DFT results

| crystal | space group | case | functional | calculated E_gap [eV] | measured |
|---|---|---|---|---|---|
| Zr4Sb2AsP | P-3m1 | (11-20) surface, 9.6 Å film | HSEsol | 0.00 | - |
| FrCdP | P4/nmm | - | HSE | 0.80 | - |
| InAl4Sb5 | I-4m2 | (100) surface, 6.6 Å film | HISS+SOC | 0.60 | - |
| Mo2CrRuN4 | P3m1, trigonal | (11-20) surface, 7.0 Å thin film | GGA-PBEsol | 0.00 | - |
| RbMoPO5Cl | P4/nmm, tetragonal | (100) surface, 9.7 Å thin film | HSE | 2.59 | - |
| Nb5Mo4Al | P4/mmm, tetragonal | (110) surface, 4.6 Å thin film | r²SCAN | 0.00 | - |
| Ir6Al2B | Fm-3m, cubic | (111) surface, 18.1 Å thin film | GGA-PBEsol | 0.00 | - |
| InAlSe3 | R3m, rhombohedral | - | HSE06+D3(BJ) | 1.56 | - |
| ordered InP0.5Sb0.5 | Amm2, orthorhombic | (110) surface, 9.1 Å thin film | r²SCAN | 0.00 | - |
| Ni6TiSi4 | P-6m2, hexagonal | - | r2SCAN-L | 0.00 | - |
| Zr6ZnSb2 | P-62m, hexagonal | (10-10) surface, 19.8 Å thin film | HSE | 0.00 | - |
| Al12Si | Im-3, cubic | (001) surface, 3.8 Å thin film | HSE | 0.00 | - |
| Cr2CuAgSbS6 | C2, monoclinic | - | r2SCAN+rVV10 | 0.31 | - |
| CuTa2O6 | Imm2 | - | N12 | 0.30 | CuTa2O6 (phase not stated): band gap = 2.4 eV (approximate) |
| Zr6Ga2Al | P-62m, hexagonal | - | HSEsol | 0.00 | - |
| In3Ga3STe5 | Cm | sheet, 1 layer | r2SCAN+D3(BJ) | 1.50 | - |